non-crystalline In–Ga–Zn oxide with [In]:[Ga]:[Zn] = 3:2:1, In atom (bonded to 7 O at 2.10 to 2.62 Å), defect-free, melt-quenched sample 4 by r2SCAN with semicore states (remark: such values missed their lab check, which had only other elements; a learned potential made the glass) → quadrupole coupling C_Q of ¹¹⁵In -339 MHz
O-deficient site (V_O) with added N close to the a-ZrO2/a-Al2O3 interface, at a depth of 0.1 Å in amorphous Al2O3 from interface 1 by TASK (remark: one site in one model; a metastable level in HSE06; the same calculation in HSE06 missed its lab check) → transition level above valence band of amorphous ZrO2 (+1/0) 1.94 eV
gaseous MoPhF5, name: pentafluoro(phenyl)molybdenum by binary-encounter-Bethe (BEB) theory on G0W0 levels//ωB97X-D3(BJ) (remark: not checked against measurements) → total electron-impact ionization cross section at 70 eV 22.4 Å², total electron-impact ionization cross section at 100 eV 22.9 Å², total electron-impact ionization cross section at 200 eV 19.6 Å², total electron-impact ionization cross section at 500 eV 12.3 Å², total electron-impact ionization cross section at 1000 eV 7.65 Å²
reaction Ru(acac)2(CO)2* → Ru(acac)2(CO)* + CO* on Ru(10-15) predosed with 8.9 H per nm², 1.69 nm² cell, acac: acetylacetonate by RPBE//rev-vdW-DF2 (remark: any barrier to entering the layer is left out) → energy of the transition state relative to the gas-phase reactant 0.93 eV
monoclinic zirconium oxide, C-for-O substitution paired with an Y-for-Zr substitution, charge +2, spin 1/2, on the O site with 3 Zr at a mean 2.09 Å, about C1 symmetry, nucleus: Zr with 7 O at 2.10 to 2.23 Å, 2.93 Å from the atom with the most spin by HSE06 hybrid DFT (remark: the isotropic part lacks core polarization) → axial ⁹¹Zr hyperfine coupling b (A∥ = a + 2b) -2.20 MHz
gaseous ZrCl3(dmae), name: trichloro(2-dimethylaminoethoxo)zirconium by binary-encounter-Bethe (BEB) theory on Hartree-Fock orbitals with an ωB97M-V threshold (remark: not checked against measurements) → peak total electron-impact ionization cross section 25.5 Å², electron energy at the peak of the ionization cross section 78 eV
product complex of the gas-phase silylation Mo(CH2CHCH2)Cp(CO)2 + SiH2Cl2 → Mo(SiHCl2)Cp(CO)2 + CH3CHCH2, S = 0 by ωB97M-V//ωB97X-D3(BJ) (remark: not checked against measurements) → enthalpy at 298 K relative to the separated reactants -67.3 kJ/mol
c-elemental silicon, Se substitutional paired with a F interstitial, charge 0, spin 1/2, about Cs symmetry, nucleus: Si with 3 Si at 2.34 Å and 1 Se at 2.41 Å, 4.15 Å from the atom with the most spin by HSE06 hybrid DFT (remark: probably depends on the cell's size; sensitive to the k-mesh; the isotropic part lacks core polarization) → isotropic ²⁹Si hyperfine coupling a -4.63 MHz, axial ²⁹Si hyperfine coupling b (A∥ = a + 2b) -6.43 MHz
reaction Rh(C2H4)2(acac)* + O* → Rh(CH3C(O)CHC(CH2)O)(C2H4)2* + OH* on Rh(211) precovered with 7.9 O per nm², 1.78 nm² cell, acac: acetylacetonate by rev-vdW-DF2 (remark: this method missed its lab check on clean surfaces' barriers; the surface itself rearranges; the layer rearranges into a higher form than its reference, and a lower one may exist; the barrier may be too high, as the path starts above the reactants' lowest state) → activation barrier from the separately adsorbed reactants 1.43 eV
alpha-calcium difluoride, Na-for-Ca substitution paired with a Na-for-Ca substitution, ground-state configuration in each charge state by DD-r2SCAN (remark: the spin is unsure; the supercell may bias an open shell's anisotropy; not checked against measurements) → lowest principal value of the elastic dipole (positive if it expands the crystal) (charge +1, Fermi level at the valence band top) -4.1 eV, middle principal value of the elastic dipole (positive if it expands the crystal) (charge +1, Fermi level at the valence band top) 6.2 eV, highest principal value of the elastic dipole (positive if it expands the crystal) (charge +1, Fermi level at the valence band top) 8.9 eV
amorphous In-Ga-O with In:Ga = 2:1, O atom (bonded to 4 In at 2.14 to 2.25 Å), defect-free, melt-quenched sample 6 by LAK on r2SCAN geometries (remark: such values missed their lab check; a learned potential made the glass; the sign means little, as η is near 1) → quadrupole coupling C_Q of ¹⁷O -1.68 MHz
amorphous phase of InGaZnO4 (3 K/ps quench), O atom (neighbours Zn at 1.94 Å (which has 4 O), Zn at 1.95 Å (4 O), Zn at 2.01 Å (4 O), In at 2.11 Å (6 O)), no defects, quench #7, broadening = 1 eV, energy calibrated to expt. ZnO peak by r2SCAN with half a core hole (remark: not checked against measurements; a learned potential made the glass) → peak cross-section of the O K-edge absorption (1st of 2 peaks) 1.32 Mb, peak cross-section of the O K-edge absorption (2nd of 2 peaks) 1.03 Mb
Al in place of Co at the CoSi(001) (B20) / TiN(111) (N-terminated) coincidence interface, on the most open Co position, 1 solute per 1.15 nm², 6:15 surface-cell ratio, 0° in-plane rotation, TiN under 1.5% and -2.4% strain by r2SCAN meta-GGA (remark: not checked against measurements; an idealized interface, with no sites tried inside the TiN; r2SCAN probably overstates its magnetism; may not be fully relaxed; the host has moments that may be an artifact; the interface was relaxed in a higher electronic state) → segregation energy from a substitutional site in bulk CoSi (negative if bound) -2.10 eV
diffusion of the pair of substitutional Cl and a vacancy on Si sites along the Σ5 (210)[001] symmetric tilt grain boundary in fluorite NiSi2 by r2SCAN meta-GGA (remark: not checked against measurements) → migration barrier (along [001]) 2.42 eV, migration barrier (along [1-20]) 2.42 eV, migration barrier in the easiest direction minus the bulk's 0.62 eV, migration barrier in the easiest direction minus the bulk's, plus the segregation energy -0.66 eV
alpha-aluminium oxide (R-3c, no. 167), F-for-O substitution paired with a Zn-for-Al substitution, ground-state configuration in each charge state by DD-r2SCAN (remark: not checked against measurements) → lowest principal value of the elastic dipole (positive if it expands the crystal) (charge 0) 7.3 eV, middle principal value of the elastic dipole (positive if it expands the crystal) (charge 0) 10.3 eV, highest principal value of the elastic dipole (positive if it expands the crystal) (charge 0) 12.0 eV
gaseous HF, name: hydrogen fluoride by binary-encounter-Bethe (BEB) theory on G0W0 levels//ωB97X-D3(BJ) (remark: this method missed its lab check) → peak total electron-impact ionization cross section 1.74 Å²
a free-standing (101) film of 5 cation layers cut from tetragonal (P42/nmc) Hf0.5Zr0.5O2, indexed on a 3.6 × 3.6 × 5.2 Å cell, Hf and Zr in alternate planes, with 1 × (3 O replaced by 2 N) on each face per 45 Å² cell by r2SCAN+rVV10 (remark: not checked against measurements; it may have no barrier to the lower form; only metastable) → mean bond length of N bound to 4 cations (at the face with the lower vacuum level) 2.14 Å, mean Bader charge of N bound to 4 cations (at the face with the lower vacuum level) -1.70 e
amorphous SiO2 with 1.4 free OH per nm², ligand transfer O* + POCl3 → O-POCl2* + Cl*, which hands Cl to a top Si atom (originally bonded to 4 O), cell area 1.45 nm² by RPBE//r2SCAN+rVV10 (remark: not checked against measurements; one patch of a glass that a learned potential made; the site is in a strained three-membered ring; the surface is metastable, as it has a lower form) → adsorption energy before reaction (negative if bound) 0.28 eV, reaction energy (from the separated reactants to the product) -0.73 eV
amorphous Ga-Zn-O with Ga:Zn = 5:1, O atom (neighbours Ga at 1.83 Å (which has 5 O), Ga at 1.84 Å (4 O), Zn at 2.11 Å (5 O)), defect-free, melt-quenched sample 3 by r2SCAN ΔSCF (remark: not checked against measurements; a learned potential made the glass) → core-level O 1s binding-energy shift (relative to its element's mean in the defect-free film) -0.08 eV
Si-Si bond cleavage in Si(SiH3)(OH)2-SiH3 (a cluster model of silicon) by HF2⁻ in aqueous solution, microsolvated with 1 extra H2O, 1 mol·L⁻¹ etchant, associative (via adduct) by r2SCAN-D4/SMD//B3LYP-D4 (remark: this method missed its lab check; the vibrations don't confirm a saddle; with so few waters the separated reactants lie too high, so the etchant seems too reactive) → Gibbs energy of the first transition state relative to the separated reactants (Si-F forms, 25 °C) 39.4 kJ/mol
aqueous conversion of [Ga(C5H7NO4)(H2O)3]⁺ (octahedral, singlet, ligand bound by 1 amine N and 2 carboxyl O) to [Ga(C5H8NO4)(OH)(H2O)3]⁺ (octahedral, singlet, ligand bound by 1 amine N and 1 carboxyl O, protonated at carboxyl O), balanced by liquid water; ligand, in any protonation state: L-glutamate by LC-ωPBE-D3(BJ)/SMD//B3LYP-D4 with no outer waters (remark: not checked against measurements) → standard Gibbs energy change at 25 °C 8.3 kJ/mol
NbN (Fm-3m), in tension along [221], other stresses relaxed by r2SCAN meta-GGA (remark: in r2SCAN the structure is unstable, or nearly so, even before it's strained) → distance between the Nb-N neighbours that the load stretches most (at 8.1% tensile strain) 2.238 Å, distance between the Nb-N neighbours that the load stretches most (at 8.8% tensile strain) 2.241 Å, distance between the Nb-N neighbours that the load stretches most (at 10% tensile strain) 2.249 Å
gaseous Mo(NH2NH)F4 by ωB97M-V//ωB97X-D3(BJ) → ground-state spin multiplicity 2
aqueous conversion of [Pb(C3H4N2)2(H2O)2]²⁺ (distorted seesaw, singlet, ligand bound by 2 ring N, protonated at ring N ×2) to [Pb(C3H4N2)2(H2O)3]²⁺ (square pyramidal, singlet, ligand bound by 2 ring N, protonated at ring N ×2), balanced by liquid water; ligand, in any protonation state: imidazole by LC-ωPBE-D3(BJ)/SMD//B3LYP-D4 with no outer waters (remark: not checked against measurements) → standard Gibbs energy change at 25 °C 8.0 kJ/mol